DFT results

monoclinic Pd3Pt3AlIn [C2/m] by optB86b-vdW -> ΔE_f -0.50 eV per atom